1. ZrGe3O8 [C222, orthorhombic], in the ZrTi3O8 lattice: HSE06 calculated smallest direct gap 3.588 eV